DFT results

At the DFT-PBEsol level, rhombohedral InAl₄P₃Sb₂ (R3m) shows a directionally averaged hole effective mass (harmonic mean) of 0.225 m_e, a G_Hill of 34.22 GPa, a VRH Young's modulus of 87.56 GPa, a C11 of 117.4 GPa and a C12 of 42.09 GPa.
According to EV93, Tl3OAt (P63/mmc) has a directionally averaged hole effective mass (harmonic mean) of 0.455 m_e.
At the DFT (LDA) level, monoclinic BiRhBr₆ (C2) (remark: doubtful) shows a directionally averaged hole effective mass (harmonic mean) of 2.409 m_e.
According to rVV10, orthorhombic germanium diarsenide (Pbam) has a directionally averaged hole effective mass (harmonic mean) of 0.364 m_e.
At the AM05 level, rhombohedral HgGa₄As₄S (R3m) shows a directionally averaged hole effective mass (harmonic mean) of 0.065 m_e.
At the DFT-PBEsol level, cubic YFeF₆ (Fm3̄m) (remark: doubtful) shows a directionally averaged hole effective mass (harmonic mean) of 1.391 m_e.
According to r2SCAN+D3(BJ)-ATM, tetragonal La₂Zr₂O₅Te₂ (I4/mmm) has a directionally averaged hole effective mass (harmonic mean) of 0.501 m_e.
At the HISS level, monoclinic La₂NSeF (C2/m) (remark: doubtful) shows a directionally averaged hole effective mass (harmonic mean) of 1.419 m_e.
According to r2SCAN+D3(BJ), monoclinic P₄Se₃S₃ (P2₁) (remark: doubtful) has a directionally averaged hole effective mass (harmonic mean) of 1.580 m_e.
According to rVV10, rhombohedral Tl₂ZrBr₆ (R3̄) has a directionally averaged hole effective mass (harmonic mean) of 1.303 m_e.
According to DFT (LDA), rhombohedral Ba₂AuS₂Br (R3̄m) (remark: doubtful) has a directionally averaged hole effective mass (harmonic mean) of 2.640 m_e.
At the DFT-PBEsol level, tetragonal Pb₄MgS₅ (I4) shows a directionally averaged hole effective mass (harmonic mean) of 0.273 m_e.
According to DFT-PBEsol, rhombohedral Cd₄ZnS₅ (R3m) has a directionally averaged hole effective mass (harmonic mean) of 0.306 m_e, a G_Hill of 19.30 GPa, a VRH Young's modulus of 52.57 GPa, a C11 of 92.62 GPa and a C12 of 48.46 GPa.
According to r2SCAN+D3(BJ), a two-dimensional crystal of monoclinic SnTeS₄ (C2/m) (number of layers: 1) has a directionally averaged hole effective mass (harmonic mean) of 0.509 m_e.
At the N12 level, Sr5PbTe6 (P-31m) shows a directionally averaged hole effective mass (harmonic mean) of 0.564 m_e, a G_Hill of 18.84 GPa, a VRH Young's modulus of 47.63 GPa, a maximum zone-centre phonon frequency ω_max of the modelled cell of 152.2 cm⁻¹, a ΔE_mix vs. P63/mmc SrTe and P63/mmc PbTe of 3.868 meV/atom and a Poisson's ratio (Voigt–Reuss–Hill average) of 0.265.
At the vdW-DF3-opt1 level, orthorhombic RbK₂I₃ (Immm) shows a directionally averaged hole effective mass (harmonic mean) of 0.965 m_e.